First-principles data

Formula; Symmetry; System; Theory; Remark; Result
(100) Pt4Pd3 surface; Immm; 6.9 Å film; BEEF-vdW; doubtful: it includes the strain energy of another functional's geometry; surface energy 1.7 J/m2
VCu2; P6/mmm; -; LDA; doubtful: it includes the strain energy of another functional's geometry; energy of formation 0.1 eV/atom
SrZnSbF; P4/nmm; Zn(i) (q = 0) defect, 32-atom cell, from the pure elements; HSE06; doubtful: it includes the strain energy of another functional's geometry; defect formation energy 2.7 eV
Mo2Cr3Fe; R-3m; Pb substituting for Mo, 1 in 8; r2SCAN; doubtful: the cells may be in different spin or electronic states, so their differences needn't come from the stated change; substitution energy 0.3 eV